cubic YKFr2Br6 (space group No. 225); DFT-r2SCAN; calculated widest gap near the Fermi level 4.865 eV; calculated gap between filled and empty levels 4.865 eV
Au2Cu2Sn (space group P4/mbm), (100) surface, 10.4 Å film; PET-OMat-S (machine-learned potential); surface energy 0.90 J/m2